Computed values

With r2SCAN+rVV10, we obtain for Sr2GaN (Pnma) a Re(ε) at 633 nm of 3.4 and an imaginary dielectric function ε<sub>2</sub>(633 nm) of 3.2.
Calculations on Ni2MnPtO8 (P2/m) with r2SCAN+U yield an electron occupation of the 3d subshell per nickel atom of 8.0, an occupied Ni 3d band center relative to the Fermi level of -3.84 eV, an electron occupation of the 3d subshell per manganese atom of 4.8, an occupied Mn 3d band center relative to the Fermi level of -4.46 eV, an electron occupation of the 5d subshell per platinum atom of 7.2 and an occupied Pt 5d band center relative to the Fermi level of -5.02 eV.
With DFT (r2SCAN), we obtain for Ca2MnPt4Ga3 (P-4m2) a magnitude of the Mn quadrupole coupling constant of 6.41 MHz and a highest ν<sub>NQR</sub>(Mn) of 1.92 MHz.
With r2SCAN+rVV10, we obtain for C7H8BiBr3Te (P21/c) an energy above the convex hull of 131 meV atom⁻¹, an E<sub>coh</sub> per atom of 4.27 eV per atom, a ρ of 3.50 g cm⁻³ and an E<sub>form</sub> (SOC) of -0.144 eV per atom.
With DFT (r2SCAN), we obtain for Cu8Al2Ge (C2/m) a CIELAB lightness L* of 83, an a* value of 5, a yellowness (b*) of 4 and a chroma (C*<sub>ab</sub>) of 6.
With DFT (r2SCAN), we obtain for SrPdIn (C2/m) a magnitude of the Pd quadrupole coupling constant of 184 MHz, a highest ν<sub>NQR</sub>(Pd) of 55.0 MHz, an EFG V<sub>zz</sub> (In) of 9.13 ×10²¹ V/m², an EFG asymmetry parameter η at the In site of 0.48, a magnitude of the In quadrupole coupling constant of 170 MHz and a highest ν<sub>NQR</sub>(In) of 27.9 MHz.
With hybrid DFT (HSE06), we obtain for NaCd<sub>2</sub>AlSe<sub>4</sub> (I-42m) a computed VBM–CBM gap of 2.4 eV.
With r2SCAN+U, we obtain for CuRh3O6 (Cmmm) an electron occupation of the 3d subshell per copper atom of 9.3, an occupied Cu 3d band center relative to the Fermi level of -3.76 eV, an electron occupation of the 4d subshell per rhodium atom of 7.2, an occupied Rh 4d band center relative to the Fermi level of -2.90 eV, an electron occupation of the 2p subshell per oxygen atom of 4.9 and an occupied O 2p band center relative to the Fermi level of -4.46 eV.
With r2SCAN+rVV10, we obtain for Cs<sub>2</sub>KCuCl<sub>6</sub> (Fm-3m) a formation enthalpy of -1.7 eV per atom.
With DFT (r2SCAN), we obtain for the 119Sn Mössbauer spectrum of Au<sub>4</sub>GaSn<sub>5</sub> (Immm) a mean isomer shift δ with respect to CaSnO<sub>3</sub> or SnO<sub>2</sub> of 2.43 mm/s.
With DFT (r2SCAN), we obtain for Sc<sub>6</sub>Mg<sub>5</sub>Ge (Cmmm) a nearest-neighbour Sc–Ge distance of 2.92 Å and a nearest-neighbour Sc–Mg distance of 2.99 Å.
With DFT (r2SCAN), we obtain for SrMnFeP₂ (I4̄m2, No. 119) a formation enthalpy of -0.8 eV per atom.
Calculations on CeNpO<sub>2</sub>Te (I4mm) with DFT (r2SCAN) yield a spacing between the uppermost valence band and the next one of like spin of 0.34 eV.
Calculations on Cu<sub>2</sub>GeF<sub>8</sub> (C2/m) with r2SCAN+U+rVV10 yield an atomic volume of 12 Å^3/atom.
With DFT (r2SCAN), we obtain for the 99Ru Mössbauer spectrum of RuCuZn (P4/nmm) a δ(Ru) relative to metallic Ru of -0.10 mm/s and a Ru Mössbauer quadrupole coupling constant e²qQ of -0.01 mm/s.
With DFT (r2SCAN), we obtain for LaScCu₂As₄ (P4mm, No. 99) a D(E<sub>F</sub>) of 0.23 per eV per atom.
With r2SCAN+U shifted to the HSE06 gap, we obtain for CoTiF<sub>6</sub> (R-3) a refractive index at 589 nm (E ⊥ c) of 1.64 and an index of refraction for c-polarized light (589 nm) of 1.65.
With DFT (r2SCAN), we obtain for ordered Ba<sub>0.5</sub>Sr<sub>2.5</sub>Au<sub>2</sub> (C2/m) an electron occupation of the 5p subshell per barium atom of 6.0, an occupied Ba 5p band center relative to the Fermi level of -14.24 eV, an electron occupation of the 5d subshell per gold atom of 9.9 and an occupied Au 5d band center relative to the Fermi level of -4.62 eV.
Calculations on La<sub>8</sub>PtZn<sub>2</sub> (C2/m) with DFT (r2SCAN) yield a CIELAB lightness L* of 86, an a* value of -1, a yellowness (b*) of 2 and a chroma (C*<sub>ab</sub>) of 2.
With DFT (r2SCAN), we obtain for TaWCr<sub>2</sub> (Fm-3m) a formation enthalpy of 0.1 eV per atom.
With DFT (r2SCAN), we obtain for TbCoC<sub>2</sub> (Amm2) a modulus of elasticity in shear of 103 GPa, a modulus of elasticity in tension of 261 GPa, a Poisson ratio (ν) of 0.26, a ρ of 8.37 g cm⁻³, an incompressibility K of 174 GPa and a universal anisotropy index A^U of 0.40.
With r2SCAN+rVV10, we obtain for BaZrZnAs<sub>3</sub> (P2<sub>1</sub>/m) an intraband plasma frequency of 2.61 eV, a v<sub>F</sub>,rms of 3.89 ×10⁵ m/s, a product of resistivity and mean free path of 30.6 ×10⁻¹⁶ Ω m², a smallest principal plasma frequency of 1.40 eV, a largest principal plasma frequency of 3.11 eV and a resistivity × MFP along the best axis of 20.0 ×10⁻¹⁶ Ω m².
Calculations on PdCu<sub>2</sub>Sn<sub>4</sub> (R-3m) with DFT (r2SCAN) yield a formation enthalpy of -0.1 eV per atom.
With DFT (r2SCAN), we obtain for Sr<sub>3</sub>CuGa<sub>3</sub> (C2/m) a nearest-neighbour Cu–Ga distance of 2.51 Å, a nearest-neighbour Ga–Ga distance of 2.77 Å, a nearest-neighbour Sr–Ga distance of 3.25 Å and a nearest-neighbour Sr–Cu distance of 3.27 Å.